Computed values

* Si dangling bond bonded to two O atoms and one Si atom near the interface between SiO<sub>2</sub> and Si(001) in model 2, 0.9 Å into the amorphous SiO2 from interface 1, total charge 0, reaction: Si-H + HF → Si-F + H2: DFT (r2SCAN) (remark: one path at one site in one model; not checked against measurements) ΔE<sub>TS</sub> relative to a lone neutral passivated DB and HF gas 1.10 eV, final-state energy relative to the isolated neutral passivated site and gas-phase HF -1.50 eV, E(separated products) − E(separated reactants) -1.47 eV
* carbon dangling bond (C on a top-layer Si site, with three C neighbors) near the interface between SiO<sub>2</sub> and the polar faces of 4H-SiC (model 4), 0.9 Å into the 4H-SiC from interface 1, the Si face, (0001), of 4H-SiC against SiO2, total charge 0, reaction: C-H + HF → C-F + H2: DFT (r2SCAN) (remark: one path at one site in one model; an end point may not be fully relaxed; more than one step, with one saddle converged; a lower spin state wasn't relaxed; not checked against measurements) ΔE<sub>TS</sub> relative to a lone neutral passivated DB and HF gas 4.05 eV
* near-interface Al dangling bond back-bonded to three N for Si<sub>3</sub>N<sub>4</sub> on polar Al<sub>0.25</sub>Ga<sub>0.75</sub>N faces, 0.7 Å into the Al0.25Ga0.75N from interface 1, the metal face, (0001), of Al0.25Ga0.75N against Si3N4, total charge 0, reaction: among the atoms of Al-H + HF, a step that breaks Al-H and N-H and forms H-H: r²SCAN+rVV10 (remark: one path at one site in one model; a more direct path may be much lower; not checked against measurements) ΔE<sub>TS</sub> relative to a lone neutral passivated DB and HF gas -0.86 eV
* SiO2 on Si0.75Ge0.25(001) strained to Si, Si dangling bond (backed by two Si and one Ge, a model of the Pb1 centre) near the interface, 1.0 Å into the Si0.75Ge0.25 from interface 1, total charge 0, reaction: Si-H + HF → Si-F + H2: hybrid DFT (HSE06) (remark: one path at one site in one model; not checked against measurements) ΔE<sub>TS</sub> relative to a lone neutral passivated DB and HF gas 1.71 eV, E(separated products) − E(separated reactants) -0.62 eV
* AsGaIn≡As• centre near the interface of Al<sub>2</sub>O<sub>3</sub> on As-terminated In<sub>0.5</sub>Ga<sub>0.5</sub>As(001), 1.3 Å into the In0.5Ga0.5As from interface 1, the upper As-terminated (001) face of In0.5Ga0.5As against Al2O3, total charge 0, reaction: As-H + HF → As-F + H2: r²SCAN+rVV10 (remark: one path at one site in one model; an end point may not be fully relaxed; more than one step, with one saddle converged; not checked against measurements) ΔE<sub>TS</sub> relative to a lone neutral passivated DB and HF gas 1.05 eV